Calculations on a substrate-free ZrO2 film 12 cation layers thick, cut parallel to the (112) plane of the tetragonal P42/nmc crystal (pristine surface, indexed using lattice parameters 3.6, 3.6 and 5.2 Å) with one-shot HSE06 on r2SCAN+rVV10 orbitals and geometries (remark: not checked against measurements; the k-mesh can miss a band edge) yield an average ionization potential of the two surfaces of 7.08 eV, an EA (average of both surfaces) of 1.91 eV and a calculated electronic band gap (counting any surface states) of 5.2 eV. Calculations on a free-standing (110) slab of monoclinic (P21/c) Hf0.5Zr0.5O2 with 8 cation layers (Hf and Zr occupying alternate planes, relaxed in-plane cell vectors, as-cleaved areas used, adsorbate-free) with HSE06 on r2SCAN+rVV10 geometries (remark: this method missed its lab check; the k-mesh can miss a band edge) yield an ionisation potential from the bulk valence band maximum averaged over the two faces of 6.86 eV. With one-shot HSE06 on r2SCAN+rVV10 orbitals and geometries, we obtain for a vacuum-separated HfO2 (010) slab containing 2 cation planes and constructed from the non-centrosymmetric orthorhombic structure (space group Pca2_1) (polar axis along c, clean surfaces) (remark: not checked against measurements; the k-mesh can miss a band edge) an average ionization potential of the two surfaces of 8.27 eV, an EA (average of both surfaces) of 3.11 eV and a calculated electronic band gap (counting any surface states) of 5.2 eV. Calculations on a substrate-free TiO2 film (tetragonal rutile, P42/mnm) with (101) orientation and 5 layers of cations (no adsorbates) with one-shot HSE06 on r2SCAN+rVV10 orbitals and geometries (remark: not checked against measurements; the k-mesh can miss a band edge) yield an average ionization potential of the two surfaces of 7.61 eV. With r2SCAN+rVV10, we obtain for a vacuum-separated HfO2 (001) slab containing 6 cation planes and constructed from the non-centrosymmetric orthorhombic structure (space group Pca2_1) (polar axis c, 1×2 cell, with 2 × (OH⁻ added on the positive face and H⁺ added on the negative face), doped with 1 Y for Hf and 1 interstitial H per 52 Å² cell, dopants in the middle layers) (remark: not checked against measurements; includes a lasting rearrangement of the host; sensitive to the arrangement of H; the k-mesh can miss a band edge) an IE (positive polar face) of 6.65 eV, an ionization energy (IE) at the face with negative polarization charge of 5.78 eV, an electron affinity E_vac − E_C on the side with positive bound polarization charge of 2.52 eV, an electron affinity E_vac − E_C on the side with negative bound polarization charge of 1.66 eV and a calculated electronic band gap (counting any surface states) of 4.1 eV. With one-shot HSE06 on r2SCAN+rVV10 orbitals and geometries, we obtain for an unsupported (01-12) slab of corundum-type α-Al2O3 (space group R-3c) containing 10 cation layers (pristine surface, indexed using lattice parameters 4.8, 4.8 and 13.0 Å) (remark: this method missed its lab check; the k-mesh can miss a band edge) an ionisation potential from the bulk valence band maximum averaged over the two faces of 8.14 eV. With one-shot HSE06 on r2SCAN+rVV10 orbitals and geometries, we obtain for a freestanding (111)-oriented cubic fluorite CeO2 (Fm-3m) film 5 cation layers thick (after adsorption of 7 H2O per 51 Å² on each of the two surfaces) (remark: not checked against measurements; some molecules are loosely bound and turn easily; sensitive to the arrangement of H; the k-mesh can miss a band edge) an average ionization potential of the two surfaces of 6.53 eV. Calculations on a substrate-free HfO2 film 6 cation layers thick, cut parallel to the (101) plane of the tetragonal P42/nmc crystal (indexed on a 3.6 × 3.6 × 5.2 Å cell, 1×2 cell, bare, doped with 1 Si for Hf per 89 Å² cell, dopants in the second cation layer) with r2SCAN+rVV10 (remark: not checked against measurements; the k-mesh can miss a band edge) yield an ionisation energy at the face closer to the dopants of 7.23 eV, an ionization potential on the side away from the dopants of 7.24 eV, a surface electron affinity on the side of the slab closer to the dopants of 2.33 eV, a surface electron affinity on the side of the slab furthest from the dopant atoms of 2.34 eV and a calculated electronic band gap (counting any surface states) of 4.9 eV. Calculations on C2/m β-Ga2O3 as a free-standing (010) film of 9 cation layers (pristine surface, indexed using lattice parameters 12.2, 3.0 and 5.8 Å) with one-shot HSE06 on r2SCAN+rVV10 orbitals and geometries (remark: not checked against measurements; the k-mesh can miss a band edge) yield an average ionization potential of the two surfaces of 7.62 eV, an EA (average of both surfaces) of 4.55 eV and a calculated electronic band gap (counting any surface states) of 3.1 eV.